Calculations on As2K2PbV (#72) with DFT-PBE yield a ΔH_f of -0.26 eV per atom. With SCAN, we obtain for AlB2-type molybdenum diboride a ΔH_f of -0.23 eV per atom. In experiments on it, the formation enthalpy is -96.3 kJ/mol (hexagonal, 298 K). With WC, we obtain for Se5SnZn4 (#139) (remark: doubtful: it includes the strain energy of another functional's geometry) a ΔH_f of -0.41 eV per atom. With DFT-PBEsol, we obtain for TiP-type hafnium phosphide a ΔH_f of -1.37 eV per atom. Calculations on WN (P63mc) with revPBE (remark: doubtful: it includes the strain energy of another functional's geometry) yield a ΔH_f of -0.02 eV per atom. Experiment gives WN (δ, WC-type, P-6m2) a formation enthalpy of -24.5 kJ/mol (298 K). Calculations on lithia (#224) with MACE-MPA-0 (machine-learned potential) yield a ΔH_f of -1.61 eV per atom. When Li2O (fluorite type, Fm-3m) is measured, the formation enthalpy is -142.4 kcal/mol (298 K). With PET-OMat-S (machine-learned potential), we obtain for FeNi (#221) a ΔH_f of 0.08 eV per atom. Calculations on Li4Ga4SSe7 (P3m1) with DFT (LDA) (remark: doubtful: it includes the strain energy of another functional's geometry) yield a ΔH_f of -0.63 eV per atom. With PW91, we obtain for CdMgAuSn (F-43m) a ΔH_f of -0.11 eV per atom. With TPSS, we obtain for TiAlAs2 (P-4m2) (remark: doubtful: it includes the strain energy of another functional's geometry) a ΔH_f of -0.28 eV per atom. Calculations on Ba2NbO6Zr (#123) with SCAN (remark: doubtful: it includes the strain energy of another functional's geometry) yield a ΔH_f of -3.34 eV per atom. Calculations on TiNiSi2 (P4/mmm) with DFT-PBEsol yield a ΔH_f of -0.59 eV per atom.